| formula | symmetry | method | result |
|---|---|---|---|
| HfMn2Ga5 | I4/mmm | r²SCAN | cell volume per atom 15.3 Å3/atom |
| ScHfRuRh intermetallic | No. 99 | r²SCAN | 400–700 nm absorption cross section per volume of a sphere in water in the small-particle limit 15 μm²/μm³; 700–1350 nm absorption cross section per volume of a sphere in water in the small-particle limit 5.0 μm²/μm³ |
| Sr2IrNbO6 | P21/m | r²SCAN shifted to the HSE06 gap | refractive index along the b axis at 589 nm 2.59; index of refraction at 43° to the a-axis for a wavelength of 589 nm 2.76; refractive index at 589 nm at 43° to the c axis 2.88 |
| Sr5Al2As6 | Pbam | HSE | calculated E$_{gap}$ 0.83 eV |